compound  space group  system  method  density of states N(E) averaged over approximately E_F ± 0.2 eV [states/eV per atom]  spin polarization near the Fermi level [%]  maximum local spin moment [μB]
TaFeGe  P63mc  (11-20) surface, 4.1 Å film  r2SCAN  0.680  -8.31  2.930